{"formula": "Mg10AlAs", "sg": "Amm2", "xc": "DFT-PBE", "remark": "doubtful: it includes the strain energy of another functional's geometry", "formation energy [eV per atom]": -0.03}